Computed values

compound	symmetry	system	method	result	measured
monoclinic BeCrP2O7	P2_1	-	r²SCAN+U	density 3.00 g/cm³; energy above competing phases 71 meV/atom	-
rhombohedral Hf3Ta7C6	R-3m	-	r²SCAN	density 14.22 g/cm³; energy above competing phases 22 meV/atom; cohesive energy 8.32 eV/atom; states at Fermi level 0.16 per eV per atom	-
cubic Ba3Lu2Mg2Zn3O11	F-43m	-	r²SCAN	density 6.46 g/cm³; energy above competing phases 37 meV/atom; cohesive energy 5.31 eV/atom	-
SrCa(O2)2	C2	-	r²SCAN	density 3.83 g/cm³; energy above competing phases 18 meV/atom; cohesive energy 4.65 eV/atom	-
cubic Sc2RuIr	Fm-3m	-	r²SCAN	density 9.69 g/cm³; energy above competing phases -11 meV/atom; states at Fermi level 0.46 per eV per atom	-
rhombohedral Hf2Zr2C3Cl2	R-3m	-	r²SCAN+D4	density 7.59 g/cm³; energy above competing phases 22 meV/atom; states at Fermi level 0.17 per eV per atom	-
orthorhombic Hf5AuBi2	Cmcm	-	r²SCAN+rVV10	density 14.29 g/cm³; energy above competing phases 92 meV/atom; cohesive energy 5.56 eV/atom; states at Fermi level 0.45 per eV per atom	-
cubic BAs	F-43m	-	r²SCAN	density 5.19 g/cm³; energy above competing phases 22 meV/atom; cohesive energy 4.61 eV/atom	density = 5.22 g/cm³
monoclinic ZrSe2S	P2_1/m	-	r²SCAN+rVV10	density 5.13 g/cm³; energy above competing phases -14 meV/atom; cohesive energy 4.95 eV/atom	-
Sc5Si3N	P63/mcm	-	r²SCAN	density 3.46 g/cm³; energy above competing phases 36 meV/atom; cohesive energy 5.42 eV/atom; states at Fermi level 0.26 per eV per atom	-
trigonal Th2CH2	P-3m1	-	r²SCAN+D4	density 10.06 g/cm³; energy above competing phases -112 meV/atom; states at Fermi level 0.22 per eV per atom	-
chalcopyrite ZnSnAs2	I-42d	no spin	r²SCAN+rVV10	density 5.55 g/cm³; cohesive energy 3.07 eV/atom	ZnSnAs2 (I-42d): density = 5.53 g/cm³ (298 K, pycnometry)